Formula, System, Functional, Remark, Quadrupole coupling C_Q of ⁶⁷Zn [MHz]
amorphous 3:1:1 indium-gallium-zinc oxide, "Zn atom (bonded to 5 O at 1.92 to 2.35 Å), defect-free, melt-quenched sample 2", HSE06 on r²SCAN geometries, such values missed their lab check; a learned potential made the glass, -25.8